Within HISS, the hafnium-vacancy pair (Hf_Al–V_N) in AlN (net spin 2 μB at charge 0 and 1 μB at charge -1) (remark: from an extrapolated curve; such barriers missed their lab check, and real ones can be far lower) is found to have an Eb,n (classical, CC diagram, q = 0 before capture) of 0.38 eV.

Within DFT (r2SCAN), the manganese-tin pair (Mn_Ga–Sn_Ga) in GaN (net spin 4 μB at charge +1 and 5 μB at charge 0) (remark: from an extrapolated curve; such barriers missed their lab check, and real ones can be far lower) is found to have a classical thermal barrier for hole capture from the 1D configuration-coordinate model, starting charge state 0 of 0.12 eV.

Li on Zn's site next to interstitial F in InGaZnO4 in P2/m (with its cations ordered, net spin 2 μB at charge 0 and 1 μB at charge -1) was studied in DFT (r2SCAN) (remark: the same atoms are lower as another defect; from an extrapolated curve; such barriers missed their lab check, and real ones can be far lower), where its classical thermal barrier for hole capture from the 1D configuration-coordinate model, starting charge state -1 equals 0.08 eV and its non-radiative hole-capture barrier by Marcus theory, starting from charge state -1 equals 0.07 eV.

Within hybrid DFT (HSE06), Pt on Zr's site in monoclinic ZrO2 in P21/c (net spin 1 μB at charge -1 and 0 μB at charge -2, in a metastable form at charge -2) (remark: one charge is never the lowest (negative U); the host also self-traps holes; such barriers missed their lab check, and real ones can be far lower) is found to have a classical thermal barrier for hole capture from the 1D configuration-coordinate model, starting charge state -2 of 1.67 eV and a non-radiative hole-capture barrier by Marcus theory, starting from charge state -2 of 1.39 eV.

Interstitial H in cubic BAs in F-43m (net spin 1 μB at charge 0 and 0 μB at charge -1, in a metastable form at charge -1) was studied in DD-r2SCAN (remark: such barriers missed their lab check, and real ones can be far lower), where its Eb,n (classical, CC diagram, q = 0 before capture) equals 0.15 eV and its Marcus barrier for conduction-band electron capture by the 0 charge state equals 0.06 eV.

Molybdenum in an interstitial position (Mo_i) in GaAs (net spin 2 μB at charge +2 and 1 μB at charge +1) was studied in DD-r2SCAN (remark: from an extrapolated curve; such barriers missed their lab check, and real ones can be far lower), where its Eb,n (classical, CC diagram, q = +2 before capture) equals 1.03 eV and its classical thermal barrier for hole capture from the 1D configuration-coordinate model, starting charge state +1 equals 0.09 eV.

The yttrium-vacancy pair (Y_Al–V_O) in α-Al2O3 (net spin 1 μB at charge -1 and 0 μB at charge -2) was studied in hybrid DFT (HSE06) (remark: the spin is unsure; such barriers missed their lab check, and real ones can be far lower), where its Eb,n (classical, CC diagram, q = -1 before capture) equals 0.16 eV and its Marcus barrier for conduction-band electron capture by the -1 charge state equals 0.16 eV.

A silicon interstitial (Si_i) in zinc-blende SiC (net spin 1 μB at charge +1 and 0 μB at charge 0) was studied in DFT (r2SCAN) (remark: one charge is never the lowest (negative U); the carrier changes its orbital on the way; such barriers missed their lab check, and real ones can be far lower), where its Eb,n (classical, CC diagram, q = +1 before capture) equals 0.15 eV, its Marcus barrier for conduction-band electron capture by the +1 charge state equals 0.10 eV and its non-radiative hole-capture barrier by Marcus theory, starting from charge state 0 equals 0.68 eV.

Germanium substituting for hafnium (Ge_Hf) in ordered Hf0.5Zr0.5O2 in Pc (net spin 0 μB at charge 0 and 1 μB at charge -1) was studied in hybrid DFT (HSE06) (remark: one charge is never the lowest (negative U); one vibration describes it poorly; from an extrapolated curve; such barriers missed their lab check, and real ones can be far lower), where its Eb,n (classical, CC diagram, q = 0 before capture) equals 0.04 eV and its Marcus barrier for conduction-band electron capture by the 0 charge state equals 0.02 eV.

Within HISS, nitrogen substituting for oxygen (N_O) in bixbyite In2O3 (net spin 1 μB at charge +2 and 0 μB at charge +1) (remark: one charge is never the lowest (negative U); such barriers missed their lab check, and real ones can be far lower) is found to have an Eb,n (classical, CC diagram, q = +2 before capture) of 0.00 eV and a Marcus barrier for conduction-band electron capture by the +2 charge state of 0.00 eV.

Sn on Hf's site next to interstitial Li in monoclinic HfO2 in P21/c (net spin 0 μB at charge +1 and 1 μB at charge 0) was studied in DD-r2SCAN (remark: one charge is never the lowest (negative U); from an extrapolated curve; such barriers missed their lab check, and real ones can be far lower), where its Eb,n (classical, CC diagram, q = +1 before capture) equals 0.00 eV and its Marcus barrier for conduction-band electron capture by the +1 charge state equals 0.00 eV.

C on La's site in hexagonal La2O3 in P-3m1 (net spin 1 μB at charge -2 and 2 μB at charge -3, in a metastable form at charge -2) was studied in DD-r2SCAN (remark: one charge is never the lowest (negative U); the same atoms are lower as another defect; the carrier changes its orbital on the way; one vibration describes it poorly; the host also self-traps holes; from an extrapolated curve; such barriers missed their lab check, and real ones can be far lower), where its classical thermal barrier for hole capture from the 1D configuration-coordinate model, starting charge state -3 equals 2.04 eV.